- indium gallium zinc oxide (ZnInGaO4) (R3m, rhombohedral), Y(Zn) defect, ordered model, charge +1, no free-carrier scattering, 1e20 defects/cm³: r2SCAN + T-matrix and Boltzmann transport (remark: this method missed its lab check on dopants that give free carriers; the real, disordered material conducts heat much less well) avg. phonon-defect scattering rate (ΔM only, f = 1.5 THz) 0.087 ns⁻¹